Calculated properties

| Compound | System | Theory | Remark | Result |
|---|---|---|---|---|
| a single Ni adatom on bare CoSi2(111), ending in a Si-Co-Si trilayer | - | rev-vdW-DF2 | the same calculation in r2SCAN+rVV10 missed its lab check on metal adatoms; the program warned about an electronic state | E_ads (vs. isolated atom, negative = bound) -5.643 eV |
| an O vacancy with added N near the interface of SiO2 on GaN(1-100) | 0.7 Å into the amorphous SiO2 from interface 1 | HSE06 | one site in one model; the defect moves or rebonds away from this site; includes a wider rearrangement of the stack; this method missed its lab check | Fermi level position above the GaN VBM where the stable charge state changes between +2 and +1 0.17 eV; Fermi level position above the GaN VBM where the stable charge state changes between +1 and 0 0.35 eV |